| Compound | Symmetry | Method | Result | expt. |
|---|---|---|---|---|
| BaTiS3 | P63mc | r2SCAN+rVV10 | magnetic moment per atom 0.0 μB per atom | - |
| Nb(BF4)F4 | P-421m | r2SCAN | theoretical density 2.86 g cm⁻³; decomposition energy (negative if stable) 49 meV/atom; cohesion energy 5.12 eV/atom | - |
| alpha-cristobalite GeO2 | P41212 | HSE06 | heat of formation -1.7 eV/atom | GeO2 (phase not stated): formation enthalpy -1.93 eV/atom (298 K) |
| Ni5O8 | R-3m | r2SCAN+U | theoretical density 5.42 g cm⁻³; total density of states (TDOS) at E_F 0.31 per eV per atom | - |
| KBiS2 | Fd-3m | PBE | theoretical density 4.70 g cm⁻³; cohesion energy 3.17 eV/atom | - |
| Fe2Co2H | I4/mmm | r2SCAN | magnetic moment per atom 1.9 μB per atom | - |
| Na5TlS4 | Pmn21 | r2SCAN | calculated VBM–CBM gap 2.0 eV | - |
| Rb2BaCaBr6 | Fm-3m | r2SCAN+rVV10 | heat of formation -2.2 eV/atom | - |